DFT results

crystal	system	theory	remark	ΔE vs. bulk m-phase (P21/c) and free H₂O at 0 K [meV per cation]
T-phase (P42/nmc) Hf₀.₅Zr₀.₅O₂ (001) film with 8 layers of metal ions and vacuum on both sides	indexed on a 3.6 × 3.6 × 5.2 Å cell, Hf and Zr in alternate planes, with 2 H2O taken up on each face per 26 Å² cell	LDA on r2SCAN+rVV10 geometries	not checked against measurements; it may have no barrier to the lower form; only metastable	-15.5